Formula	Symmetry	System	Functional	Remark	Result
Cu native-oxide surrogate, Cu2O(100) with 5.6 bridging OH per square nanometer	-	reaction O-H* + RuCpEt(CO)2 → O-RuEt(CO)2* + CpH (RuCpEt(CO)2 = dicarbonyl(cyclopentadienyl)(ethyl)ruthenium), 1.43 nm² cell	r2SCAN+rVV10	not checked against measurements	energy change of reaction from isolated reactants to adsorbed products 0.28 eV; ΔE, separated reactants → separated products 0.81 eV; overall reaction energy, separated reactants to separated products (annealed surface) 0.37 eV; energy of desorption of the volatile product 0.53 eV
platinum (Pt)	-	Cd_{Pt}	RPBE	the same calculation in PBEsol missed its lab check	relaxation volume 3.4 Å^3; biaxial strain coefficient of the formation energy, (111) plane, tensile strain positive -36 meV/%; ∂E_form/∂ε for [100] uniaxial loading with free lateral relaxation, tensile strain positive -8 meV/%
the reaction TaBr5* + AlH3* → AlH3Br* + TaBr4* on Al-terminated Al3Ta(110)	-	-	optB88-vdW//rev-vdW-DF2	this method puts whole depositions too far uphill	reaction energy with each species adsorbed separately -1.06 eV
amorphous SiO2 with 1.4 free OH per nm²	-	one impact of a neutral 25 eV Ar atom, incident along the normal, aimed at a point 0.1 Å from the middle of the widest gap between the top atoms, on a line that passes 0.78 Å from O 3.4 Å below the top and 1.48 Å from Si 3.7 Å below the top, slab at 0 K, depths below the host's highest atom, negative above it	r2SCAN molecular dynamics	the total energy wasn't well conserved; one trajectory, not a mean; a learned potential made the glass	slab KE at t = 1.2 fs 0.00 eV; slab KE at t = 7.1 fs 0.00 eV; slab KE at t = 13 fs 0.01 eV; slab KE at t = 19.1 fs 0.08 eV; slab KE at t = 25.6 fs 1.97 eV; slab KE at t = 27.1 fs 3.27 eV
pristine (-111) facet of m-ZrO2	-	F atom (bonded to 2 Zr of the surface) of reacted ClF3 (split into ClF (on O and Zr) and 2 × F (on Zr)), coverage 0.75 per nm²	r2SCAN on r2SCAN+rVV10 geometries	other products may be lower	initial-state Bader charge of F (no core hole) -0.77 e; Q_Bader of F (final state, incl. core-hole charge) -0.02 e; ΔN_Bader of the adsorbate (core-hole state minus ground state, overestimates charge transfer) 0.21
C54 TiSi2(001) / Si-terminated fluorite NiSi2(111) junction	-	listed from the bottom up, matched at 7:12 surface cells, strained by up to 2.5%, each crystal's close-packed rows turned from the last one's by 18°, with a the shortest axis and c the longest	r²SCAN	an idealized interface	net Bader charge per unit area on the bottom TiSi2 layer 1.9 e/nm²; net areal Bader charge of the upper NiSi2 layer -1.9 e/nm²
a free-standing (011) film of 6 cation layers cut from monoclinic (P21/c) Hf0.5Zr0.5O2	-	Hf and Zr in alternate planes, bare	one-shot HSE06 on r2SCAN+rVV10 orbitals and geometries	this method missed its lab check; the k-mesh can miss a band edge	ionization energy from the bulk VBM averaged over both surfaces 7.04 eV
4H-SiC	P63mc	Pb on C's site, on the 2b site with 4 Si neighbours at a mean 1.88 Å	HSE	-	minimum Pb–Si interatomic distance in charge state +3 2.32 Å; magnitude of the Pb displacement from its lattice site for defect charge +3 0.11 Å; minimum Pb–Si interatomic distance in charge state +2 2.34 Å; magnitude of the Pb displacement from its lattice site for defect charge +2 0.09 Å; minimum Pb–Si interatomic distance in charge state +1 2.33 Å; magnitude of the Pb displacement from its lattice site for defect charge +1 0.06 Å
amorphous oxide with a metal composition of In:Ga:Zn = 1:1:2	-	In atom (bonded to 5 O; 3.19 Å from the defect) at interstitial H (charge -1; as a hydroxyl; nearest metals Zn at 2.3 Å, Zn at 2.5 Å, Zn at 2.6 Å, In at 2.9 Å and Zn at 2.9 Å)	r²SCAN	such values missed their lab check, which had only other elements; a learned potential made the glass; it may ionize in a larger cell; metals trap two of the electrons, and in HSE06 such forms are almost never as stable as charge +1; includes a lasting rearrangement of the glass	C_Q (e²qQ/h) of ¹¹⁵In 218 MHz; asymmetry parameter η of the electric field gradient tensor 0.58
dissociation of adsorbed cyclo[C(CHCH3)CCHCHCH] into cyclo[C(CHCH2)CCHCHCH]* and H* on Ru(10-15)	-	-	rev-vdW-DF2	not checked against measurements	reaction energy with each species adsorbed separately -0.62 eV
tungsten carbide (WC)	P-6m2	freestanding NW (wire axis ∥ [2-1-10], D = 1.09 nm), 26 atoms per repeat, as W13C13, in a competing spin state with moments of up to 0.24 μB that sum to 0.24 μB	r²SCAN	magnetic here, unlike the bulk, perhaps spuriously; functionals differ widely on its moments; its moments gain little, and may vanish with more k-points	energy per 26-atom cell relative to the spin state with moments of up to 0.22 μB summing to 0.35 μB -0.001 eV
gaseous Si(CH2tBu)F3⁻	-	doublet, anion of: trifluoro(neopentyl)silane	ωB97X-D3(BJ)	the ion is at best metastable	silicon–carbon distance (centre to ligand) 1.911 Å; distance from the Si centre to the nearest ligand F atom 1.655 Å; longest centre–ligand distance r_max(Si–F) 1.713 Å; minimum bond angle θ(C–Si–F) 97 degrees; ∠(C–Si–F)_max 103 degrees; minimum bond angle θ(F–Si–F) 93 degrees